Q: What does r2SCAN with semicore states give for an O atom (bonded to 3 Ga at 1.88 to 1.94 Å) in amorphous Ga-Zn oxide (Ga:Zn = 2:1) (defect-free, quenched sample 6) (remark: such values missed their lab check; a learned potential made the glass)?
A: The ¹⁷O C_Q is 6.00 MHz.

Task: estimate the HSE06+D3(BJ) result for a Mo vacancy near the interface of amorphous HfO2 on monolayer MoS2 (interface 2, 3.1 Å into the single-layer MoS2, bonded to 6 S) (remark: one site in one model; a metastable level; the carrier is trapped on other atoms nearby; not converged with the cell's size; this method missed its lab check).
Answer: (+1/0) charge transition level above the VBM of monolayer MoS2 1.27 eV, (+1/0) transition level below the conduction band minimum of monolayer MoS2 0.85 eV, E(+1/0) − EV, with EV of amorphous HfO2 2.18 eV and CTL (+1/0) depth below the a-HfO2 CBM 3.37 eV